Compound; Symmetry; Case; Functional; Remark; Result
a free-standing (011) film of 12 cation layers cut from polar orthorhombic (Pca21) ZrO2; -; polar axis c, with 1 × (OH⁻ added on the positive face and H⁺ added on the negative face) per 38 Å² cell; one-shot HSE06 on r²SCAN+rVV10 orbitals and geometries; not checked against measurements; "surface energy (mean of both faces, relative to the crystal and free H2O at 0 K) 1.05 J/m²; energy relative to the bulk monoclinic (P21/c) phase and free H2O at 0 K 269.7 meV per cation; energy of the crystal that it was cut from relative to the bulk monoclinic (P21/c) phase 62.4 meV per cation"
near-interface N-Ga3 dangling bond for Al2O3 on GaN(0001); -; 1.3 Å from the Al2O3/N-face GaN(000-1) interface (interface 2), on the GaN side; HSE; one site in one model; "net spin moment (charge state -1) 0.00 μB; length of the N atom's shortest bond, to Ga (charge state -1) 1.86 Å; intrinsic atomic orbital (IAO) charge of the N atom (charge state -1) -0.92 e"
the aqueous cleavage of the Si-O bond of Si(OH)3-OH by acetic acid; -; 3 further explicit waters, etchant at 1 mol/L, an alternative to the lowest path found, associative path; ωB97M-V/SMD//B3LYP-D4; this method missed its lab check; Gibbs energy barrier at 25 °C (largest rise from the reactants or any minimum reached first) 72.0 kJ/mol
sphalerite ZnSe; -; Ni_i; HSE; "a lower state may be missing; this method missed its lab check on levels"; emission width at 300 K (hole capture at charge 0) 0.34 eV
gaseous RhMeF; -; name: fluoro(methyl)rhodium; binary-encounter-Bethe (BEB) theory on Hartree-Fock orbitals with an ωB97M-V threshold; "not checked against measurements; Hartree-Fock's electronic state may differ from DFT's"; "electron-impact ionization rate coefficient (Maxwellian electrons, kT = 2 eV) 1.7e-16 m³/s; electron-impact ionization rate coefficient (Maxwellian electrons, kT = 3 eV) 1.5e-15 m³/s; electron-impact ionization rate coefficient (Maxwellian electrons, kT = 5 eV) 1e-14 m³/s; electron-impact ionization rate coefficient (Maxwellian electrons, kT = 10 eV) 5.7e-14 m³/s"
the gas-phase dissociative electron attachment e⁻ + NiCl2(NCMe) → NiCl(NCMe) + Cl⁻; -; NCMe: acetonitrile; ωB97M-V//ωB97X-D3(BJ); not checked against measurements; thermochemical threshold energy at 0 K -0.63 eV
HfO2 (polar orthorhombic Pca2₁) doped with Ca on 3.12% of the cation sublattice and charge-balanced by vacancies on 1.56% of O sites; -; (111) thin film under -1% epitaxial strain, equal biaxial, one Hf31CaO63 SQS supercell, single-domain, Cartesian 1 along the longest lattice vector of the polar cell, 3 along +P with fluorite as the zero of polarization; DFT-LDA; not checked against measurements; "piezoelectric constant e33 -1.55 C/m²; piezoelectric constant e31 -0.93 C/m²; piezoelectric constant e32 -1.39 C/m²; piezoelectric constant e15 -0.09 C/m²; piezoelectric constant e24 0.67 C/m²"
isolated Zr⁰–Pt⁰ atom pair; -; lowest-energy electronic state found; scalar-relativistic r²SCAN; -; "highest occupied orbital energy (0.35 Å apart) -5.01 eV; highest occupied orbital energy (0.4 Å apart) -2.66 eV; highest occupied orbital energy (0.45 Å apart) -3.06 eV; highest occupied orbital energy (0.5 Å apart) -3.28 eV; highest occupied orbital energy (0.6 Å apart) -2.58 eV; highest occupied orbital energy (0.7 Å apart) -3.56 eV"
InGaZnO4 (amorphous, quench rate = 3 K/ps); -; "O atom (bonded to 2 Ga and 2 Zn; 3.24 Å from the defect) at interstitial H (charge -1; as a hydroxyl; nearest metals Ga at 2.6 Å, Ga at 2.6 Å, Zn at 3.1 Å, Zn at 3.1 Å and Zn at 3.2 Å)"; HSE06 on r²SCAN geometries; "such values missed their lab check; a learned potential made the glass; metals trap two of the electrons, and in HSE06 such forms are almost never as stable as charge +1; includes a lasting rearrangement of the glass"; quadrupole coupling C_Q of ¹⁷O -3.36 MHz
YAl3N4; Cm; C_i, ordered phase of the alloy; DD-RSH-CAM; "a lower state may be missing; this method missed its lab check"; "highest stable charge 4 e; lowest stable charge -2 e"
Ti-doped m-ZrO2 (P21/c), 37.5 cat% Ti; -; stress-free, Zr20Ti12O64 SQS supercell, one configuration; r²SCAN+rVV10; -; "monoclinic angle 99.1 degrees; volume per cation site 33.10 Å³"
the reaction CNH2* → CNH* + H* on Al-terminated Al3Ta(110); -; -; RPBE//rev-vdW-DF2; -; activation barrier from the adsorbed reactant 1.25 eV
amorphous indium gallium oxide with an atomic In:Ga ratio of 1:5; -; "O atom (of a hydroxyl; neighbours Ga at 1.85 Å (which has 4 O), Ga at 1.97 Å (5 O); H at 1.019 Å; 1.02 Å from the defect) at interstitial H (charge -1; as a hydroxyl; nearest metals Ga at 2.5 Å, Ga at 2.5 Å, Ga at 2.7 Å, Ga at 3.0 Å and Ga at 3.1 Å)"; LAK on r²SCAN geometries; "such values missed their lab check; a learned potential made the glass; metals trap two of the electrons, and in HSE06 such forms are almost never as stable as charge +1; includes a lasting rearrangement of the glass"; "quadrupole coupling C_Q of ¹⁷O 6.45 MHz; field-gradient asymmetry η 0.48"
Mn at the Σ13 (510)[001] symmetric tilt grain boundary in fcc Cu; -; substituting for Cu, 1.02 solute atoms per nm²; r²SCAN + Landauer transport; "this method missed its lab check on pure metals' clean boundaries; the functionals differ widely on the added resistance; what a magnetic solute adds depends strongly on the functional; may not be converged"; "specific resistance of one spin channel alone (spin up) 0.228 fΩ m²; specific resistance of one spin channel alone (spin down) 0.288 fΩ m²"
a-Si3N4 with 4.3 NH2/nm² and 4.3 NH/nm²; -; "reaction N-H* + Ru(EtCp)2 → N-Ru(EtCp)* + EtCpH (Ru(EtCp)2 = bis(ethylcyclopentadienyl)ruthenium) at a full inhibitor layer of 2,2,6,6-tetramethyl-3,5-heptanedione (enol) (bound by Hthd + NH2* → C11H19O2* + NH3; 1.7 per nm²), less one molecule per cell,, A = 1.16 nm² per cell"; HSE06-D3(BJ)//r²SCAN+rVV10; "not checked against measurements; crowded by its periodic images; its edge-sharing tetrahedra may be unusually reactive; one patch of a glass that a learned potential made; the reference layer relaxed to a lower form; the slab has a lower form"; activation barrier (from the adsorbed state) 2.72 eV
pristine Si(100) in the p(2×2) buckled-dimer reconstruction after an uptake of 5.1 HCl nm⁻²; -; recoil ejection of Cl from the surface, 1.18 nm² slab at 0 K, outermost Cl launched along the outward normal, 1 bond to substrate Si; PBEsol on r²SCAN geometries; the same calculation in r2SCAN missed its lab check on differences between elements' cohesive energies; frozen-atom removal energy (to take neutral Cl far away with every atom frozen) 4.47 eV
m-HfO2 (100) slab in vacuum (P21/c, 8 cation layers); -; bare surfaces; one-shot HSE06 on r²SCAN+rVV10 orbitals and geometries; "not checked against measurements; the k-mesh can miss a band edge"; electron affinity (from the bulk band edge, mean of both faces) 2.91 eV
sapphire (Al2O3); -; Se_O, total magnetic moment 0 μB for q = +6 and 1 μB for q = +5; HISS; "it has rearranged away from the named sites; an unsure charge correction; one vibration describes it poorly; such barriers missed their lab check, and real ones can be far lower"; "classical capture barrier from the configuration-coordinate curves (hole capture at charge +5) 0.29 eV; Marcus capture barrier (hole capture at charge +5) 0.30 eV"
CaGa; Cmcm; r2SCAN-relaxed structure, a < c < b; PBEsol + Boltzmann transport with a constant mean free path; "not checked against measurements; the lattice has imaginary phonons at 295 K in one or more functionals"; "transverse orbital magnetoresistance Δρ/ρ (averaged over three axes, with field times mean free path at 100 T nm) 1.0 %; transverse orbital magnetoresistance Δρ/ρ (averaged over three axes, with field times mean free path at 1000 T nm) 28 %; longitudinal orbital magnetoresistance Δρ/ρ (averaged over three axes, with field times mean free path at 100 T nm) 0.29 %; longitudinal orbital magnetoresistance Δρ/ρ (averaged over three axes, with field times mean free path at 1000 T nm) 5.9 %"
interstitial C atom close to the interface between SiO2 and 4H-SiC(1-100); -; 0.1 Å into the amorphous SiO2 from interface 1, bonded to 1 C + 1 O + 1 Si at charge +2, bonded to 1 C + 3 Si at charge -2; TASK; "one site in one model; a metastable level in HSE06; includes a wider rearrangement of the stack; the same calculation in HSE06 missed its lab check"; transition level above valence band of 4H-SiC (+1/0) 0.75 eV
hcp Co; P63/mmc; Mn migration by the vacancy mechanism, path: the lowest for long-range travel, on Co's site, paired with a vacancy of Co; GGA-PBEsol; a doubtful electronic state; migration barrier 1.33 eV
amorphous In-Ga-Zn oxide (In:Ga:Zn = 3:1:1); -; O atom (bonded to 4 In at 2.14 to 2.28 Å), defect-free, quenched sample 2; HSE06 on r²SCAN geometries; "such values missed their lab check; a learned potential made the glass"; quadrupole coupling C_Q of ¹⁷O 2.34 MHz
amorphous 4:2:3 indium-gallium-zinc oxide; -; "In atom (bonded to 5 O; 3.98 Å from the defect) at interstitial H (charge +1; as a hydroxyl; nearest metals Ga at 2.3 Å, Zn at 2.4 Å, Ga at 2.8 Å, In at 3.1 Å and Zn at 3.2 Å)"; HSE06 on r²SCAN geometries; "such values missed their lab check, which had only other elements; a learned potential made the glass"; quadrupole coupling C_Q of ¹¹⁵In 169 MHz
diamond-structure Ge (Fd-3m) in which Si replaces 0.463% of the atoms (N_Si = 2.0×10²⁰ cm⁻³); -; periodic neutral impurities, r2SCAN lattice of the undoped host, spin-orbit coupling neglected, conduction band minimum taken at the L point; LAK on r²SCAN geometries; not checked against measurements; "shift of the valence band edge on doping (aligned at the host's cores) -0.003 eV; spectral weight kept by the valence band edge 100 %; share of the valence band edge on Si 0.3 %; shift of the conduction band edge on doping (aligned at the host's cores) 0.001 eV; spectral weight kept by the conduction band edge 100 %; share of the conduction band edge on Si 0.4 %"